Computed values

tetragonal KLaZr2O6 in #123 by MACE-MPA-0 (machine-learned potential) → Voigt–Reuss–Hill shear modulus 79.34 GPa, isotropic Young's modulus in the Voigt–Reuss–Hill (VRH) scheme 205.0 GPa, C11 291.8 GPa, C12 82.65 GPa, C13 99.60 GPa, C33 334.3 GPa
B2 ZnTi by LDA → Voigt–Reuss–Hill shear modulus 53.72 GPa, isotropic Young's modulus in the Voigt–Reuss–Hill (VRH) scheme 143.1 GPa, C11 161.7 GPa, C12 132.4 GPa, C44 117.9 GPa, Poisson's ratio (Voigt–Reuss–Hill average) 0.332
RuWN2 in R-3m by PET-OMAD-S (machine-learned potential) → Voigt–Reuss–Hill shear modulus 82.01 GPa, isotropic Young's modulus in the Voigt–Reuss–Hill (VRH) scheme 227.7 GPa, C11 466.3 GPa, C12 363.6 GPa, C13 237.0 GPa, C33 471.2 GPa
monoclinic SnSi3CGe3 in #8 by PET-MAD-S 1.6 (machine-learned potential) → Voigt–Reuss–Hill shear modulus 52.77 GPa, isotropic Young's modulus in the Voigt–Reuss–Hill (VRH) scheme 131.9 GPa, Poisson's ratio (Voigt–Reuss–Hill average) 0.250, theoretical Vickers hardness (H_v, empirical model) 7.968 GPa, aggregate compressional wave velocity V_P 5.859 km s⁻¹, transverse sound velocity v_t of the polycrystalline aggregate 3.383 km s⁻¹
monoclinic Pb6SeTe5 in #10 by GFN1-xTB (tight binding) → Voigt–Reuss–Hill shear modulus 48.90 GPa, isotropic Young's modulus in the Voigt–Reuss–Hill (VRH) scheme 125.5 GPa, Poisson's ratio (Voigt–Reuss–Hill average) 0.283, aggregate compressional wave velocity V_P 4.182 km s⁻¹, transverse sound velocity v_t of the polycrystalline aggregate 2.301 km s⁻¹, elastic Debye temperature θ_D 247.5 K
monoclinic ordered Sn0.5Ge1.5SiN4 in #6 by MACE-MPA-0+D3(BJ) (machine-learned potential) → Voigt–Reuss–Hill shear modulus 65.01 GPa, isotropic Young's modulus in the Voigt–Reuss–Hill (VRH) scheme 173.2 GPa
Pd4GeSi in P-6 by MACE-MPA-0 (machine-learned potential) → Voigt–Reuss–Hill shear modulus 49.75 GPa, isotropic Young's modulus in the Voigt–Reuss–Hill (VRH) scheme 135.4 GPa, C11 229.5 GPa, C12 133.4 GPa, C13 143.0 GPa, C33 176.5 GPa
cubic CuCoAl2 in #225 by PET-OMat-S (machine-learned potential) → Voigt–Reuss–Hill shear modulus 61.29 GPa, isotropic Young's modulus in the Voigt–Reuss–Hill (VRH) scheme 161.2 GPa, C11 180.0 GPa, C12 127.4 GPa, C44 106.8 GPa, Poisson's ratio (Voigt–Reuss–Hill average) 0.315
orthorhombic CoMo3 in #71 by SevenNet-l3i5 (machine-learned potential) (remark: not the ground state) → Voigt–Reuss–Hill shear modulus 42.77 GPa, isotropic Young's modulus in the Voigt–Reuss–Hill (VRH) scheme 121.1 GPa, Poisson's ratio (Voigt–Reuss–Hill average) 0.416, aggregate compressional wave velocity V_P 5.509 km s⁻¹, transverse sound velocity v_t of the polycrystalline aggregate 2.088 km s⁻¹, elastic Debye temperature θ_D 288.1 K
trigonal GaAlBP3 in #156 by PET-MAD-S 1.6 (machine-learned potential) → Voigt–Reuss–Hill shear modulus 63.69 GPa, isotropic Young's modulus in the Voigt–Reuss–Hill (VRH) scheme 156.7 GPa, C11 176.3 GPa, C12 54.17 GPa, C13 41.00 GPa, C33 252.2 GPa
Cu4CdMgSn2S8 in P-42m by PET-OMat-S (machine-learned potential) → Voigt–Reuss–Hill shear modulus 24.15 GPa, isotropic Young's modulus in the Voigt–Reuss–Hill (VRH) scheme 64.27 GPa, C11 83.33 GPa, C12 56.12 GPa, C13 52.37 GPa, C33 80.76 GPa
orthorhombic ordered AlP0.25Sb0.75 in #25 by PET-OMAD-S (machine-learned potential) → Voigt–Reuss–Hill shear modulus 29.66 GPa, isotropic Young's modulus in the Voigt–Reuss–Hill (VRH) scheme 75.67 GPa, Poisson's ratio (Voigt–Reuss–Hill average) 0.276, theoretical Vickers hardness (H_v, empirical model) 4.478 GPa, aggregate compressional wave velocity V_P 4.937 km s⁻¹, transverse sound velocity v_t of the polycrystalline aggregate 2.747 km s⁻¹
trigonal SrGaGeH in #156 by r²SCAN → Voigt–Reuss–Hill shear modulus 43.11 GPa, isotropic Young's modulus in the Voigt–Reuss–Hill (VRH) scheme 101.9 GPa, C11 143.2 GPa, C12 33.48 GPa, C13 21.49 GPa
Ti2N2O in Cmc21 by GGA-PBE → Voigt–Reuss–Hill shear modulus 29.43 GPa, isotropic Young's modulus in the Voigt–Reuss–Hill (VRH) scheme 80.48 GPa, Poisson's ratio (Voigt–Reuss–Hill average) 0.367, aggregate compressional wave velocity V_P 7.109 km s⁻¹, transverse sound velocity v_t of the polycrystalline aggregate 3.253 km s⁻¹
cubic perovskite PbSnO3 in #221 by GGA-PBEsol → Voigt–Reuss–Hill shear modulus 89.23 GPa, isotropic Young's modulus in the Voigt–Reuss–Hill (VRH) scheme 225.8 GPa, C11 300.1 GPa, C12 90.20 GPa, C44 80.06 GPa
Pb4SSe2Te in R3m by PET-OMat-S (machine-learned potential) → Voigt–Reuss–Hill shear modulus 21.90 GPa, isotropic Young's modulus in the Voigt–Reuss–Hill (VRH) scheme 56.12 GPa, C11 70.75 GPa, C12 24.47 GPa, C13 34.08 GPa, C33 58.82 GPa